Simulation summary

Formula, System, Theory, Remark, Transition level above valence band of amorphous InGaZnO4 (+3/+2) [eV], Transition level above valence band of amorphous InGaZnO4 (+2/+1) [eV]
O vacancy decorated with NH near the interface of amorphous SiO₂ on amorphous InGaZnO₄, "1.3 Å deep in a-InGaZnO₄, measured from interface 1", HSE06, one site in one model; a metastable level; the passivant doesn't stay bonded at the defect; includes a wider rearrangement of the stack; this method missed its lab check, 1.23, 1.47